Calculations on an In atom occupying a Nb lattice site in niobium carbide (Nb2C) (#164) (1 out of 18) with r²SCAN+D3(BJ) yield a density of states within about 0.4 eV of the Fermi level of 0.399 states/eV per atom.

With rVV10, we obtain for the neutral Hf vacancy (next to 6 Te) in ordered Hf0.5Zr0.5SeTe (#156) (periodic cell with 48 atoms) (remark: doubtful: the cell, or its vacuum, may be too small for this result) a density of states within about 0.4 eV of the Fermi level of 0.312 states/eV per atom.